{"formula": "a-SiO2 surface with an areal OH density of 4.1 × 10¹⁴ cm⁻²", "case": "reaction O-H* + O-SnI3* → (O)2SnI2* + HI (later ligand exchange; following O-H* + SnI4 → O-SnI3* + HI; the grafted Sn is bonded to one O of the surface), computational cell spanning 1.45 nm^2", "xc": "r2SCAN+rVV10", "remark": "this method missed its lab check on barriers; one patch of a glass that a learned potential made", "activation barrier [eV]": 1.44, "reverse barrier (from the adsorbed products) [eV]": 0.36}